Task: estimate the PET-OMat-S (machine-learned potential) result for HfZr2Fe9 (R-3m).
Answer: second-order elastic constant C44 60.24 GPa, frequency of the highest optical mode at Γ in the computed cell 344.9 cm⁻¹, Poisson's ratio (Voigt–Reuss–Hill average) 0.276, longitudinal wave velocity of the polycrystalline aggregate 4.926 km s⁻¹, speed of sound (shear waves, polycrystal) 2.739 km s⁻¹ and θ_D from elastic constants 379.1 K

Q: What does MACE-MPA-0 (machine-learned potential) give for Ta2WC3 (I4/mmm)?
A: The second-order elastic constant C44 is 149.5 GPa, the Poisson's ratio (Voigt–Reuss–Hill average) is 0.295, the longitudinal wave velocity of the polycrystalline aggregate is 6.660 km s⁻¹, the speed of sound (shear waves, polycrystal) is 3.591 km s⁻¹ and the θ_D from elastic constants is 537.5 K.